First-principles data

With Stillinger-Weber (force field), we obtain for Cd8Hg2S3Se6Te (Pm) a G_Hill of 29.06 GPa, an isotropic Young's modulus in the Voigt–Reuss–Hill (VRH) scheme of 73.91 GPa, a highest Γ-point phonon frequency of the simulation cell of 357.4 cm-1, an excess enthalpy over a mechanical mixture of R3m Cd4HgS2Se3 and R3m Cd4HgTe2Se3 of 4.165 meV/atom, a VRH Poisson's ratio of 0.272 and a longitudinal sound velocity v_l (polycrystalline) of 3.917 km/s.

Calculations on MgPd2Y (P4/mmm) with PET-OMat-S (machine-learned potential) yield an atomic volume of 19.1 A^3/atom.